Simulation summary

Within HSE06 on r2SCAN+rVV10 geometries, a 5-layer stack of MoS2 in AbA BcB CbC BaB AcA stacking (registry given bottom first, anions in caps) (remark: not checked against measurements) is found to have a conduction band minimum relative to the vacuum above (at K) of -4.368 eV, a share of the conduction band minimum on layer 1 from the bottom of 100 %, a share of the conduction band minimum on layer 2 from the bottom of 0.00 %, a share of the conduction band minimum on layer 3 from the bottom of 0.00 %, a share of the conduction band minimum on layer 4 from the bottom of 0.00 % and a share of the conduction band minimum on layer 5 from the bottom of 0.00 %.
Within harmonic transition-state theory on optB88-vdW//rev-vdW-DF2, splitting of chemisorbed Al(CH3)ClI into adsorbed Al(CH3)I and a chlorine adatom on Al-terminated Al3Ti(110) (remark: the same calculation in rev-vdW-DF2 missed its lab check on barriers) is found to have a log10 of the forward rate constant in s⁻¹ (200 °C) of 10.6, a log10 of the forward rate constant in s⁻¹ (300 °C) of 11.0, a log10 of the forward rate constant in s⁻¹ (400 °C) of 11.2, a log10 of the backward rate constant in s⁻¹ (300 °C, per site at unit coverages) of 12.5 and a log10 of the reaction probability per collision from the gas (300 °C) of 0.0.
Within r2SCAN meta-GGA, a Zn atom (bonded to 4 O at 1.95 to 2.08 Å) in indium zinc oxide (amorphous, 1 In per 3 Zn) (pristine, quenched model 2) (remark: such values missed their lab check; a learned potential made the glass) is found to have a quadrupole coupling C_Q of ⁶⁷Zn of 15.5 MHz and a field-gradient asymmetry η of 0.80.
Within r2SCAN+rVV10, the polar Pca2₁ phase of HfO2 with 3.12 cat.% Mg and compensating vacancies on 1.56% of O sites (ε_biax = +1%, (001) film, one Hf31MgO63 SQS, monodomain, axes: 1 long, 3 along P (P = 0 in fluorite)) (remark: not checked against measurements) is found to have an elastic constant C11 of 341 GPa, an elastic constant C22 of 392 GPa, an elastic constant C33 of 385 GPa, an elastic constant C23 of 121 GPa, an elastic constant C13 of 97 GPa and an elastic constant C12 of 119 GPa.
Within a collision-limit estimate on r2SCAN-D4//PBE0-D3(BJ) with Lindemann falloff, the gas-phase reaction NbF3 → NbF2 + F (remark: not checked against measurements; a ground state's spin is unsure) is found to have a log10 of an upper bound on the rate constant in s⁻¹ (300 °C, in 100 Pa of N2) of -36.5.
Within B2GP-PLYP-D3(BJ)//ωB97X-D3(BJ), the reaction C2F5I(g) → CF2ICF2(g) + F(g) (parent molecule: pentafluoroiodoethane) (remark: not checked against measurements) is found to have a bond dissociation energy at 0 K of 5.12 eV.
An O atom (bonded to 2 In and 1 Ga; 2.99 Å from the defect) at an O vacancy holding one H (charge +1; as H on metal; the missing O was bonded to 2 In and 1 Ga; nearest metals Ga at 1.9 Å, In at 2.1 Å, In at 2.5 Å, Ga at 3.5 Å and In at 3.5 Å) in a-InGaZnO4 cooled at a rate of 270 × 10¹² K/s was studied in r2SCAN meta-GGA (remark: such values missed their lab check; a learned potential made the glass), where its quadrupole coupling C_Q of ¹⁷O equals 6.10 MHz and its field-gradient asymmetry η equals 0.73.
Within HSE06 hybrid DFT, argon at an interstitial site in rutile SnO2 (space group P42/mnm) (atoms exchanged with reservoirs of the pure elements) (remark: a lower state may be missing; not checked against measurements) is found to have a formation energy with Fermi level in mid gap of 7.86 eV, a most stable charge with Fermi level in mid gap of 0.00 e, a formation energy with Fermi level at valence band top (charge +2) of 5.08 eV and a formation energy with Fermi level at valence band top (charge 0) of 7.86 eV.